{"compound": "LiKTe", "space_group": "P63/mmc", "method": "r2SCAN+rVV10", "elastic shear modulus [GPa]": 15, "Young's modulus [GPa]": 37}
{"compound": "K2TiF6", "space_group": "P-3m1", "method": "r2SCAN+rVV10", "elastic shear modulus [GPa]": 20, "Young's modulus [GPa]": 52}
{"compound": "TaH2 (tantalum dihydride)", "space_group": "Fm-3m", "method": "r²SCAN", "elastic shear modulus [GPa]": 77, "Young's modulus [GPa]": 206}